First-principles data

Formula, Symmetry, System, Functional, Result
monoclinic AgZnInS3, "Cm, no. 8", in the unit cell of AgCdInS3, GGA-PBEsol, lowest Γ-point phonon frequency excluding acoustic modes (imaginary reported as negative) 46.82 cm⁻¹
rhombohedral ordered In2Si0.5Ge1.5O7, "R-3m, no. 166", -, GGA-PBEsol, lowest Γ-point phonon frequency excluding acoustic modes (imaginary reported as negative) -41.60 cm⁻¹; direction-averaged optical dielectric constant 4.701; mean long-wavelength refractive index 2.168; linear birefringence (e-ray index minus o-ray index) 0.022
tetragonal Ag2CdGeSe4, "I-4, no. 82", -, PET-MAD-S 1.6 (machine-learned potential), "lowest Γ-point phonon frequency excluding acoustic modes (imaginary reported as negative) 19.47 cm⁻¹; direction-averaged lattice contribution to the thermal conductivity at 300 K 0.474 W/(m K); κ_lat ⊥ c at 300 K 0.458 W/(m K); κ_L,c(300 K) 0.504 W/(m K); κ_l,avg (300 K, no isotope scattering) 0.476 W/(m K)"
tetragonal MgY2ScN, "P4/mmm, no. 123", -, HSE, lowest Γ-point phonon frequency excluding acoustic modes (imaginary reported as negative) 115.2 cm⁻¹
tetragonal TiCuAl2, "I-4m2, no. 119", -, HSEsol, lowest Γ-point phonon frequency excluding acoustic modes (imaginary reported as negative) 165.7 cm⁻¹
rhombohedral ordered Cd0.2Zn0.8Se0.8Te0.2, "R3m, no. 160", under an applied pressure of 2 GPa, GAM, lowest Γ-point phonon frequency excluding acoustic modes (imaginary reported as negative) 28.37 cm⁻¹
1T-TiTe2, P-3m1, -, DFT-LDA, lowest Γ-point phonon frequency excluding acoustic modes (imaginary reported as negative) 103.5 cm⁻¹
triclinic ordered ReAs1.5P2.5, "P1, no. 1", -, GAM, lowest Γ-point phonon frequency excluding acoustic modes (imaginary reported as negative) 116.2 cm⁻¹